Simulation summary

Hf4BN3 in Pm-3m / a learned potential, quasi-harmonic to first order, on a structure that the potential relaxed and DFT didn't / mean linear thermal expansion at 300 K by a learned potential 6.2 10⁻⁶/K / mean linear thermal expansion from 300 to 1000 K by a learned potential 7.2 10⁻⁶/K / mean Grüneisen parameter at 300 K by a learned potential 1.75 / thermal pressure coefficient at 300 K by a learned potential 4.64 MPa/K / thermal expansion along a at 300 K by a learned potential 6.2 10⁻⁶/K / thermal expansion along b at 300 K by a learned potential 6.2 10⁻⁶/K
intermetallic Ti2PdCu2 in No. 129 / a learned potential, quasi-harmonic to first order, on a structure that the potential relaxed and DFT didn't / mean linear thermal expansion at 300 K by a learned potential 10.2 10⁻⁶/K / mean linear thermal expansion from 300 to 1000 K by a learned potential 10.7 10⁻⁶/K / mean Grüneisen parameter at 300 K by a learned potential 1.67 / thermal pressure coefficient at 300 K by a learned potential 4.53 MPa/K / thermal expansion along a at 300 K by a learned potential 9.9 10⁻⁶/K / thermal expansion along b at 300 K by a learned potential 9.9 10⁻⁶/K
CdP4Si2Zn in No. 82 / a learned potential, quasi-harmonic to first order, on a structure that the potential relaxed and DFT didn't / mean linear thermal expansion at 300 K by a learned potential 4.4 10⁻⁶/K / mean linear thermal expansion from 300 to 1000 K by a learned potential 5.3 10⁻⁶/K / mean Grüneisen parameter at 300 K by a learned potential 0.68 / thermal pressure coefficient at 300 K by a learned potential 1.18 MPa/K / thermal expansion along a at 300 K by a learned potential 6.1 10⁻⁶/K / thermal expansion along b at 300 K by a learned potential 6.1 10⁻⁶/K
SrCoGe3 in I4mm / a learned potential, quasi-harmonic to first order, on a structure that the potential relaxed and DFT didn't / mean linear thermal expansion at 300 K by a learned potential 14.1 10⁻⁶/K / mean linear thermal expansion from 300 to 1000 K by a learned potential 14.6 10⁻⁶/K / mean Grüneisen parameter at 300 K by a learned potential 1.68 / thermal pressure coefficient at 300 K by a learned potential 3.51 MPa/K / thermal expansion along a at 300 K by a learned potential 16.1 10⁻⁶/K / thermal expansion along b at 300 K by a learned potential 16.1 10⁻⁶/K
barium hafnium oxide Ba4Hf3O10 in No. 139 / a learned potential, quasi-harmonic to first order, on a structure that the potential relaxed and DFT didn't / mean linear thermal expansion at 300 K by a learned potential 6.8 10⁻⁶/K / mean linear thermal expansion from 300 to 1000 K by a learned potential 7.6 10⁻⁶/K / mean Grüneisen parameter at 300 K by a learned potential 1.31 / thermal pressure coefficient at 300 K by a learned potential 2.96 MPa/K / thermal expansion along a at 300 K by a learned potential 5.9 10⁻⁶/K / thermal expansion along b at 300 K by a learned potential 5.9 10⁻⁶/K
GeIn2Te in No. 122 / a learned potential, quasi-harmonic to first order, on a structure that the potential relaxed and DFT didn't / mean linear thermal expansion at 300 K by a learned potential 6.5 10⁻⁶/K / mean linear thermal expansion from 300 to 1000 K by a learned potential 6.9 10⁻⁶/K / mean Grüneisen parameter at 300 K by a learned potential 0.72 / thermal pressure coefficient at 300 K by a learned potential 0.90 MPa/K / thermal expansion along a at 300 K by a learned potential 7.0 10⁻⁶/K / thermal expansion along b at 300 K by a learned potential 7.0 10⁻⁶/K
Hf4CN3 in R-3m / a learned potential, quasi-harmonic to first order, on a structure that the potential relaxed and DFT didn't / mean linear thermal expansion at 300 K by a learned potential 5.9 10⁻⁶/K / mean linear thermal expansion from 300 to 1000 K by a learned potential 7.0 10⁻⁶/K / mean Grüneisen parameter at 300 K by a learned potential 1.77 / thermal pressure coefficient at 300 K by a learned potential 4.82 MPa/K / thermal expansion along a at 300 K by a learned potential 5.9 10⁻⁶/K / thermal expansion along b at 300 K by a learned potential 5.9 10⁻⁶/K